First-principles data

isotropic Eliashberg theory in PBEsol run on SrIr2Si2 (I4/mmm) finished: superconducting temperature by isotropic Eliashberg theory = 0.0 K
r²SCAN+rVV10 run on monoclinic PbSnCl4 (P2/m) finished: net magnetic moment = 0.00 μB per atom
r²SCAN+rVV10 with independent particles and HSE06's gap, at long wavelengths run on rhombohedral rubidium germanium tribromide (R3m) finished: long-wave birefringence by independent particles = 0.002, long-wave refractive index by independent particles = 2.35
r²SCAN, for the best-conducting or the mean polarisation run on LuY2BeB5 (Amm2) finished: energy of the lowest plasmon for the best-conducting or the mean polarisation = 17.74 eV